| Compound | Space group | experiment | Functional | Remark | max. atomic spin moment ms [μB] |
|---|---|---|---|---|---|
| La₂CoAlO₆ | P4/mmm | - | HSEsol | doubtful | 0.006 |
| MgCoZn8O10 | P3m1 | - | PBE+U | - | 2.700 |
| Ca₂TiRuO₆ | Pmm2 | - | DFT (LDA) | doubtful | 0.043 |
| CrF₂ | P2₁/c | ordered moment 3.96 μB (for Cr, 4.2 K) | LDA (VWN)+U | - | 3.361 |